According to LDA (VWN), rocksalt cadmium selenide (+1.2% [111] uniaxial strain) has a mean Fermi velocity ⟨vF⟩ of 4.336 10⁵ m/s.
At the vdW-DF-cx level, platinum ditelluride (PtTe2) (P-3m1) (cell parameters taken from VTe2) (remark: doubtful) shows a mean Fermi velocity ⟨vF⟩ of 6.037 10⁵ m/s.
At the PBE+D3 level, LiBi (P4/mmm) (at 4 GPa) shows a mean Fermi velocity ⟨vF⟩ of 14.99 10⁵ m/s.
At the RPBE level, HfRuN2 (P3m1) (cell parameters taken from HfNbN2) shows a mean Fermi velocity ⟨vF⟩ of 2.369 10⁵ m/s.
At the LDA level, AsSb3 (Cm) (-0.5% isotropic strain within the (100) plane) shows a mean Fermi velocity ⟨vF⟩ of 5.017 10⁵ m/s, an elastic strain energy of 1.053 meV per atom and an average in-plane stress (tensile positive) of -0.608 GPa.
At the PBEsol level, Ag2InSn (P-6m2) (remark: doubtful) shows a mean Fermi velocity ⟨vF⟩ of 9.364 10⁵ m/s.
According to r²SCAN, AlCu (R-3m) (+1% biaxial strain in the (10-10) plane, other dimensions held) (remark: doubtful) has a mean Fermi velocity ⟨vF⟩ of 7.999 10⁵ m/s.
At the revPBE level, ZrTiN2 (P-6m2) (remark: doubtful) shows a mean Fermi velocity ⟨vF⟩ of 4.249 10⁵ m/s.
At the LDA level, AgAl (R-3m) (CuPt-type before relaxation) (remark: doubtful) shows a mean Fermi velocity ⟨vF⟩ of 9.247 10⁵ m/s.
At the LDA level, titanium disulfide (TiS2) (P-3m1) (+1.5% isotropic strain within the (0001) plane) shows a mean Fermi velocity ⟨vF⟩ of 3.372 10⁵ m/s, an elastic strain energy of 4.238 meV per atom and an average in-plane stress (tensile positive) of 2.613 GPa.
According to PBE, hexagonal close-packed iridium (-1.5% isotropic strain within the (11-20) plane) (remark: doubtful) has a mean Fermi velocity ⟨vF⟩ of 5.148 10⁵ m/s.
According to PW91, L12 Pt3Pb (remark: doubtful) has a mean Fermi velocity ⟨vF⟩ of 2.892 10⁵ m/s.
According to LDA, NaSn3 (Pm-3m) (+2.4% uniaxial strain along [001]) (remark: doubtful) has a mean Fermi velocity ⟨vF⟩ of 7.252 10⁵ m/s and an elastic strain energy of 1.440 meV per atom.
According to PBEsol, ordered TiSe0.5S0.5 (Imm2) (-0.75% isotropic strain within the (100) plane) has a mean Fermi velocity ⟨vF⟩ of 2.224 10⁵ m/s.
According to SCAN, Ag2PdAl (P3m1) (under 2.5 GPa pressure) (remark: doubtful) has a mean Fermi velocity ⟨vF⟩ of 9.099 10⁵ m/s.
According to r²SCAN, MgAl (R-3m) (remark: doubtful) has a mean Fermi velocity ⟨vF⟩ of 12.50 10⁵ m/s.
According to PBEsol, In3Ga (Cmmm) (at 4 GPa) (remark: doubtful) has a mean Fermi velocity ⟨vF⟩ of 11.13 10⁵ m/s.
At the WC level, CaBi2Pb (P4/mmm) (remark: doubtful) shows a mean Fermi velocity ⟨vF⟩ of 6.820 10⁵ m/s.
According to LDA, CuBiNF (R3m) (cell parameters taken from CuBiNH) has a mean Fermi velocity ⟨vF⟩ of 2.694 10⁵ m/s.
According to LDA, La3Sc (Imm2) has a mean Fermi velocity ⟨vF⟩ of 1.904 10⁵ m/s.
According to LDA, titanium monoxide (TiO) (P42/mmc) (under 10 GPa pressure) has a mean Fermi velocity ⟨vF⟩ of 2.140 10⁵ m/s.
According to PBE, niobium nitride (NbN) (Fm-3m) has a mean Fermi velocity ⟨vF⟩ of 8.937 10⁵ m/s.
According to optB88-vdW, PdTe2 (P-3m1) (at 3 GPa) (remark: doubtful) has a mean Fermi velocity ⟨vF⟩ of 6.133 10⁵ m/s.
According to r²SCAN, AuGaSeTe (P4/mmm) has a mean Fermi velocity ⟨vF⟩ of 7.255 10⁵ m/s.
According to PBE, RuRh (R-3m) (-1.5% isotropic strain within the (11-20) plane) has a mean Fermi velocity ⟨vF⟩ of 5.992 10⁵ m/s and an average in-plane stress (tensile positive) of -9.884 GPa.
At the PBE level, L12 hafnium trialuminide (Pm-3m) (remark: doubtful) shows a mean Fermi velocity ⟨vF⟩ of 7.571 10⁵ m/s.
According to LDA, indium monosulfide (InS) (P63mc) has a mean Fermi velocity ⟨vF⟩ of 4.232 10⁵ m/s and a relative energy vs. the Pnnm polymorph of 279.0 meV per atom.
At the BLYP level, GaAl2 (P-3m1) (-2.4% isotropic strain within the (0001) plane) (remark: doubtful) shows a mean Fermi velocity ⟨vF⟩ of 12.47 10⁵ m/s.
According to PBEsol, Eu2HgBi (Fm-3m) has a mean Fermi velocity ⟨vF⟩ of 3.438 10⁵ m/s and a maximum local spin moment of 6.877 μB.
According to AM05, TiTaRu2 (P4/mmm) has a mean Fermi velocity ⟨vF⟩ of 3.156 10⁵ m/s.
At the PBE level, ordered Ta0.5Nb0.5P (Pmm2) (remark: doubtful) shows a mean Fermi velocity ⟨vF⟩ of 3.339 10⁵ m/s.
According to WC, gamma-titanium monohydride (P42/mmc) (-1.2% isotropic strain within the (001) plane) has a mean Fermi velocity ⟨vF⟩ of 2.497 10⁵ m/s, an elastic strain energy of 1.948 meV per atom and an average in-plane stress (tensile positive) of -2.733 GPa.